[BEEF-vdW] Co4PdAl5 (P4/mmm), (110) surface, 7.9 Å film: electronic density of states near the Fermi level (within about 0.2 eV) = 0.742 states/eV per atom